DFT results

PBEsol predicts that Be₂Cd₂SSe₃ (space group Amm2) has a formation energy from the elements of -0.7 eV per atom.
PET-OMAD-S (machine-learned potential) predicts that Zn₃La₃SiGe₂ (space group R32) has a formation energy from the elements of -0.7 eV per atom.
HSE06 gives InHg₂CuTe₄ (space group Cm) a formation energy from the elements of -0.3 eV per atom.
PET-OMat-S+D3(BJ) (machine-learned potential) predicts that K₅RbP₂ (space group P3m1) has a formation energy from the elements of -0.3 eV per atom.
r2SCAN gives Bi3SbO2Te4 (space group Cm) a formation energy from the elements of -0.5 eV per atom.
MACE-MPA-0 (machine-learned potential) predicts that YMn2Cu (space group R3m) has a formation energy from the elements of 0.0 eV per atom.
PET-OMat-S (machine-learned potential) predicts that Ga₃Ca (space group Pm3̄m) has a formation energy from the elements of -0.3 eV per atom.
r2SCAN gives In₂GaZnAu₄Ca₂ (space group C222) a formation energy from the elements of -0.5 eV per atom.